Simulation summary

## Sr9CaSi6 [C2/m, monoclinic], V_{Sr}^0 (site 1 of 3), supercell size: 32 atoms
r2SCAN results
average DOS within approximately ±0.4 eV of the Fermi level: 0.610 states/eV per atom

## Mg4SnSb [P4/mmm, tetragonal], (101) slab, 7.8 Å thick film
LDA results
electron work function: 3.9 eV

## TiIrP [P31m], Te substituting for P (9-fold site), 1 in 9
WC results
remark: doubtful: it includes the strain energy of another functional's geometry
ΔE_sub: 3.1 eV

## MgCd5ZnTe7 [R3m, rhombohedral], Se_{Te} (site 5 of 7), 1 out of 21
HSE06 results
remark: doubtful: it includes the strain energy of another functional's geometry
ΔE_sub: -0.4 eV

## Pb3Sn2HgTe6 [Pm, monoclinic], As_{Te} (next to 5 Pb and 1 Sn), 1 out of 12
LDA results
remark: doubtful: it includes the strain energy of another functional's geometry
ΔE_sub: 0.8 eV

## Ti2NbCN2 [I4mm]
TASK results
average DOS within approximately ±0.2 eV of the Fermi level: 0.299 states/eV per atom

## Ta4CoSi [P4/mcc, tetragonal], (101) slab, 7.7 Å thick film
HSE06 results
calculated energy band gap: 0.0 eV

## Sr2Ca2Mg [I4/mmm, tetragonal], (110) slab, 5.9 Å thick film
r2SCAN+SOC results
average DOS within approximately ±0.2 eV of the Fermi level: 1.073 states/eV per atom

## GaSc2Al2N5 [C2/m, monoclinic]
PBEsol results
formation energy per atom: -1.4 eV per atom

## MoWPd4 [Pmmn, orthorhombic]
PET-OMat-S (machine-learned potential) results
incompressibility: 210 GPa

## TiMo2RuN4 [P-3m1, trigonal], B_{N} (next to 3 Mo and 3 Ru), 1 out of 16
HSE06 results
average DOS within approximately ±0.4 eV of the Fermi level: 0.369 states/eV per atom

## BiAs3S6 [P21/m, monoclinic], two-dimensional (2D) nanosheet, thickness 1 layer
LDA results
ionization potential (IP): 5.3 eV

## Ga8TeSe5S2 [P1, triclinic], V_{Ga}^0 (site 3 of 8), supercell size: 32 atoms
HSE06+D3(BJ) results
remark: doubtful
calculated largest eigenvalue gap in the neighborhood of the Fermi level: 1.221 eV
total spin moment per cell: 0.500 μB
highest spin magnetic moment among all atomic sites: 0.185 μB

## LaNiAl [P21/c, monoclinic], Zn_{Al}, 1 out of 8
optPBE-vdW results
ΔE_sub: 0.5 eV

## Li12As2BiP [Imm2, orthorhombic]
PBEsol results
remark: doubtful: the gap is so narrow that the bands may be inverted
conduction-band effective mass: 0.28 m_0

## Y2Sc4Sn3O2 [I4/mmm, tetragonal]
PBEsol results
remark: doubtful: it relaxed to a cell whose proportions differ from the given one's by over 8%
average DOS within approximately ±0.4 eV of the Fermi level: 0.519 states/eV per atom

## Ba3Ga2 [C2/c], (110) surface, 12.3 Å film
r2SCAN+SOC results
remark: doubtful: it includes the strain energy of another functional's geometry
γ_surf: 0.4 J/m^2

## Ba2MgGa3Al4 [P-4m2]
HSE06 results
average DOS within approximately ±0.4 eV of the Fermi level: 0.225 states/eV per atom

## Ag5Al2 [R-3m, rhombohedral], (10-11) slab, 5.0 Å thick film
vdW-DF-C09 results
remark: doubtful: the cells may differ in a second way, such as a distortion that only some of them made, so their differences needn't come from the stated change
electron work function: 4.3 eV

## FePt2Au [R-3m], (11-20) surface, 5.5 Å film
PBEsol results
magnetization M: 0.9 μB per atom

## rhombohedral Al4C3 [R-3m], F substituting for C (6-fold site), 1 in 21
PBEsol results
ΔE_sub: -1.1 eV

## Ag2Cu4BiAsSe8 [Amm2, orthorhombic]
LDA results
remark: doubtful: it includes the strain energy of another functional's geometry
formation energy per atom: -0.1 eV per atom

## MgIn9Ga2 [P4/mmm, tetragonal]
r2SCAN results
average DOS within approximately ±0.4 eV of the Fermi level: 0.390 states/eV per atom

## NbCoGe [Pnma, orthorhombic], (001) slab, 7.1 Å thick film
r2SCAN results
⟨dNN⟩: 2.433 angstrom
vertical distance between the film's topmost and bottommost nuclei: 5.658 angstrom
minimum interatomic distance: 2.303 angstrom